Computed values

a 6-atom Ag cluster on α-cristobalite SiO2(101) with 4.9 single silanols per nm², lowest form found, unreacted with the surface
functional: r2SCAN+rVV10
remark: this method missed its lab check
per-atom dissociation energy of the supported cluster into isolated adatoms: 1.41 eV
reaction energy for cluster(N) → cluster(N−1) + isolated adatom, all adsorbed: 2.18 eV
formation energy per atom relative to the bulk metal: 1.35 eV
per-atom atomisation energy of the adsorbed cluster into gas-phase atoms, leaving the clean slab: 1.82 eV
fragmentation energy into adsorbed clusters of 4 and 2 atoms: 1.81 eV
fragmentation energy into adsorbed clusters of 3 and 3 atoms: 2.74 eV

Sb_4 on clean TiN(100), most stable configuration found, no reaction with the surface
functional: GGA-PBEsol
remark: the same calculation in r2SCAN+rVV10 missed its lab check
per-atom dissociation energy of the supported cluster into isolated adatoms: 0.24 eV
reaction energy for cluster(N) → cluster(N−1) + isolated adatom, all adsorbed: 0.54 eV
per-atom atomisation energy of the adsorbed cluster into gas-phase atoms, leaving the clean slab: 3.04 eV
fragmentation energy into adsorbed clusters of 2 and 2 atoms: 1.56 eV

clean distorted cubic TaN(100) surface with an adsorbed Au_6 cluster, most stable configuration found, no reaction with the surface
functional: r2SCAN+rVV10
remark: this method missed its lab check; the thin slab's layers came apart, and that gain counts as binding; the slab's magnetism may be an artefact; a soft, vacancy-free slab, unlike the real crystal
per-atom dissociation energy of the supported cluster into isolated adatoms: 0.36 eV
formation energy per atom relative to the bulk metal: 0.19 eV
per-atom atomisation energy of the adsorbed cluster into gas-phase atoms, leaving the clean slab: 3.63 eV
fragmentation energy into adsorbed clusters of 3 and 3 atoms: 1.07 eV

adsorbed Ni6 cluster on the basal plane of monolayer 1T-HfS2, most stable configuration found, no reaction with the surface
functional: rev-vdW-DF2
remark: the same calculation in r2SCAN+rVV10 missed its lab check; a larger cell may hold a lower, longer shape; rests on an intact structure that is metastable against reacting with the surface; the flat form isn't level
per-atom dissociation energy of the supported cluster into isolated adatoms: -0.43 eV
reaction energy for cluster(N) → cluster(N−1) + isolated adatom, all adsorbed: -0.79 eV
formation energy per atom relative to the bulk metal: 0.86 eV
fragmentation energy into adsorbed clusters of 4 and 2 atoms: -0.32 eV
fragmentation energy into adsorbed clusters of 3 and 3 atoms: -0.70 eV

Rh_2 on clean AlN(10-10), most stable configuration found, no reaction with the surface
functional: GGA-PBEsol
remark: the same calculation in r2SCAN+rVV10 missed its lab check
per-atom dissociation energy of the supported cluster into isolated adatoms: 0.55 eV
reaction energy for cluster(N) → cluster(N−1) + isolated adatom, all adsorbed: 1.10 eV
formation energy per atom relative to the bulk metal: 2.04 eV
per-atom atomisation energy of the adsorbed cluster into gas-phase atoms, leaving the clean slab: 4.63 eV

Ag_5 cluster on monolayer MoS2, most stable configuration found, no reaction with the surface
functional: rev-vdW-DF2
remark: the same calculation in r2SCAN+rVV10 missed its lab check
per-atom dissociation energy of the supported cluster into isolated adatoms: 0.89 eV
reaction energy for cluster(N) → cluster(N−1) + isolated adatom, all adsorbed: 1.17 eV
formation energy per atom relative to the bulk metal: 1.17 eV
per-atom atomisation energy of the adsorbed cluster into gas-phase atoms, leaving the clean slab: 1.60 eV
fragmentation energy into adsorbed clusters of 3 and 2 atoms: 1.34 eV

Pt5/Al(111), most stable configuration found, no reaction with the surface
functional: RPBE
remark: the same calculation in r2SCAN+rVV10 missed its lab check; a larger cell may hold a lower, longer shape; rests on an intact structure that is metastable against reacting with the surface
per-atom dissociation energy of the supported cluster into isolated adatoms: 0.00 eV
formation energy per atom relative to the bulk metal: -0.81 eV
per-atom atomisation energy of the adsorbed cluster into gas-phase atoms, leaving the clean slab: 5.64 eV
fragmentation energy into adsorbed clusters of 3 and 2 atoms: -0.21 eV

a 4-atom Cu cluster on Ta(110), lowest form found, unreacted with the surface
functional: r2SCAN+rVV10
remark: this method missed its lab check
per-atom dissociation energy of the supported cluster into isolated adatoms: 0.10 eV
reaction energy for cluster(N) → cluster(N−1) + isolated adatom, all adsorbed: 0.14 eV
formation energy per atom relative to the bulk metal: -0.06 eV
per-atom atomisation energy of the adsorbed cluster into gas-phase atoms, leaving the clean slab: 4.19 eV
fragmentation energy into adsorbed clusters of 2 and 2 atoms: 0.20 eV

Rh_3 cluster on the bare buckled-dimer Ge(100) surface in its p(2×2) cell, lowest-energy isomer located, incl. any surface reaction
functional: rev-vdW-DF2
remark: the same calculation in r2SCAN+rVV10 missed its lab check; an atom lies within the surface; may include a change of the surface itself; it reacts with the surface, and a lower structure may well be missing
per-atom dissociation energy of the supported cluster into isolated adatoms: 0.81 eV

Pt_5 on clean TaC(100), most stable configuration found, no reaction with the surface
functional: GGA-PBEsol
remark: the same calculation in r2SCAN+rVV10 missed its lab check; a larger cell may hold a lower, longer shape
per-atom dissociation energy of the supported cluster into isolated adatoms: 0.61 eV
reaction energy for cluster(N) → cluster(N−1) + isolated adatom, all adsorbed: 0.87 eV
formation energy per atom relative to the bulk metal: 0.41 eV
fragmentation energy into adsorbed clusters of 3 and 2 atoms: 0.76 eV

W_2 on clean ZrN(100), most stable configuration found, no reaction with the surface
functional: RPBE
remark: the same calculation in r2SCAN+rVV10 missed its lab check
per-atom dissociation energy of the supported cluster into isolated adatoms: 1.02 eV
reaction energy for cluster(N) → cluster(N−1) + isolated adatom, all adsorbed: 2.05 eV
formation energy per atom relative to the bulk metal: 3.10 eV
per-atom atomisation energy of the adsorbed cluster into gas-phase atoms, leaving the clean slab: 4.55 eV

W5/Mo(110), most stable configuration found, no reaction with the surface
functional: RPBE
remark: the same calculation in r2SCAN+rVV10 missed its lab check
per-atom dissociation energy of the supported cluster into isolated adatoms: 0.49 eV
reaction energy for cluster(N) → cluster(N−1) + isolated adatom, all adsorbed: 0.44 eV
formation energy per atom relative to the bulk metal: 1.08 eV
per-atom atomisation energy of the adsorbed cluster into gas-phase atoms, leaving the clean slab: 6.57 eV
fragmentation energy into adsorbed clusters of 3 and 2 atoms: 0.99 eV

4-atom Al cluster on the bare α-Al2O3(0001) surface, most stable configuration found, no reaction with the surface
functional: r2SCAN+rVV10
remark: this method missed its lab check
per-atom dissociation energy of the supported cluster into isolated adatoms: 0.29 eV
reaction energy for cluster(N) → cluster(N−1) + isolated adatom, all adsorbed: 0.54 eV
formation energy per atom relative to the bulk metal: 0.56 eV
per-atom atomisation energy of the adsorbed cluster into gas-phase atoms, leaving the clean slab: 3.18 eV
fragmentation energy into adsorbed clusters of 2 and 2 atoms: 1.64 eV

supported Rh4 cluster on the bare (10-10) facet of ZnO in the wurtzite (B4) structure, most stable configuration found, no reaction with the surface
functional: HSE06+D3(BJ)//r2SCAN+rVV10
remark: the same calculation in r2SCAN+rVV10 missed its lab check; its magnetic state differs between methods
per-atom dissociation energy of the supported cluster into isolated adatoms: 1.08 eV
per-atom atomisation energy of the adsorbed cluster into gas-phase atoms, leaving the clean slab: 3.07 eV

a 4-atom Ag cluster on Pt(111), lowest form found, unreacted with the surface
functional: GGA-PBEsol
remark: the same calculation in r2SCAN+rVV10 missed its lab check
per-atom dissociation energy of the supported cluster into isolated adatoms: 0.15 eV
reaction energy for cluster(N) → cluster(N−1) + isolated adatom, all adsorbed: 0.24 eV
formation energy per atom relative to the bulk metal: 0.05 eV
per-atom atomisation energy of the adsorbed cluster into gas-phase atoms, leaving the clean slab: 3.04 eV
fragmentation energy into adsorbed clusters of 2 and 2 atoms: 0.44 eV

supported W_2 cluster on bare β-phase Si3N4(0001), most stable configuration found, no reaction with the surface
functional: rev-vdW-DF2
remark: the same calculation in r2SCAN+rVV10 missed its lab check; an atom lies within the surface; rests on an intact structure that is metastable against reacting with the surface; the surface is metastable, as it has a lower form
per-atom dissociation energy of the supported cluster into isolated adatoms: 0.23 eV
reaction energy for cluster(N) → cluster(N−1) + isolated adatom, all adsorbed: 0.46 eV
formation energy per atom relative to the bulk metal: 1.44 eV
per-atom atomisation energy of the adsorbed cluster into gas-phase atoms, leaving the clean slab: 7.29 eV

a 6-atom Pt cluster on Ti(0001), lowest form found, unreacted with the surface
functional: GGA-PBEsol
remark: the same calculation in r2SCAN+rVV10 missed its lab check; includes a change of the slab's own moment; a larger cell may hold a lower, longer shape; the program warned about an electronic state; the slab's magnetism may be an artefact
per-atom dissociation energy of the supported cluster into isolated adatoms: -0.07 eV
reaction energy for cluster(N) → cluster(N−1) + isolated adatom, all adsorbed: -0.16 eV

Au_3/graphene, most stable configuration found, no reaction with the surface
functional: r2SCAN+rVV10
remark: this method missed its lab check
per-atom dissociation energy of the supported cluster into isolated adatoms: 1.22 eV
reaction energy for cluster(N) → cluster(N−1) + isolated adatom, all adsorbed: 1.23 eV
formation energy per atom relative to the bulk metal: 2.09 eV
per-atom atomisation energy of the adsorbed cluster into gas-phase atoms, leaving the clean slab: 1.72 eV

Ni_3 cluster on monolayer WS2, most stable configuration found, no reaction with the surface
functional: r2SCAN+rVV10
remark: this method missed its lab check
per-atom dissociation energy of the supported cluster into isolated adatoms: 0.11 eV
reaction energy for cluster(N) → cluster(N−1) + isolated adatom, all adsorbed: 0.24 eV
formation energy per atom relative to the bulk metal: 1.75 eV
per-atom atomisation energy of the adsorbed cluster into gas-phase atoms, leaving the clean slab: 3.10 eV

cluster of 2 Cu atoms on Ru(0001) precovered with 0.25 ML of O at hcp sites in a (2×2) pattern, most stable configuration found, no reaction with the surface
functional: GGA-PBEsol
remark: the same calculation in r2SCAN+rVV10 missed its lab check
per-atom dissociation energy of the supported cluster into isolated adatoms: 0.13 eV
reaction energy for cluster(N) → cluster(N−1) + isolated adatom, all adsorbed: 0.27 eV
formation energy per atom relative to the bulk metal: 0.79 eV
per-atom atomisation energy of the adsorbed cluster into gas-phase atoms, leaving the clean slab: 3.29 eV

a 6-atom W cluster on bare GaN(10-10), lowest form found, unreacted with the surface
functional: GGA-PBEsol
remark: the same calculation in r2SCAN+rVV10 missed its lab check; a larger cell may hold a lower, longer shape
per-atom dissociation energy of the supported cluster into isolated adatoms: 1.71 eV
formation energy per atom relative to the bulk metal: 2.51 eV
per-atom atomisation energy of the adsorbed cluster into gas-phase atoms, leaving the clean slab: 6.63 eV
fragmentation energy into adsorbed clusters of 3 and 3 atoms: 3.91 eV

a 3-atom Ru cluster on 4H-SiC(0001), with one H on each top Si atom, lowest form found, including any reaction with the surface
functional: rev-vdW-DF2
remark: the same calculation in r2SCAN+rVV10 missed its lab check; it reacts with the surface, and a lower structure may well be missing
per-atom dissociation energy of the supported cluster into isolated adatoms: 1.44 eV
formation energy per atom relative to the bulk metal: 2.45 eV
per-atom atomisation energy of the adsorbed cluster into gas-phase atoms, leaving the clean slab: 4.71 eV

a 2-atom Sb cluster on Si(111), with one CH3 on each top Si atom, lowest form found, unreacted with the surface
functional: rev-vdW-DF2
remark: the same calculation in r2SCAN+rVV10 missed its lab check
per-atom dissociation energy of the supported cluster into isolated adatoms: 1.62 eV
reaction energy for cluster(N) → cluster(N−1) + isolated adatom, all adsorbed: 3.25 eV
per-atom atomisation energy of the adsorbed cluster into gas-phase atoms, leaving the clean slab: 1.78 eV

Ir3/Ag(111), most stable configuration found, no reaction with the surface
functional: r2SCAN+rVV10
remark: this method missed its lab check
per-atom dissociation energy of the supported cluster into isolated adatoms: 1.46 eV
reaction energy for cluster(N) → cluster(N−1) + isolated adatom, all adsorbed: 2.31 eV
formation energy per atom relative to the bulk metal: 2.83 eV
per-atom atomisation energy of the adsorbed cluster into gas-phase atoms, leaving the clean slab: 4.75 eV